First-principles data

* FeSiB (space group C2/m), (11-1) surface: DFT (r2SCAN) E_vac − EF 4.94 eV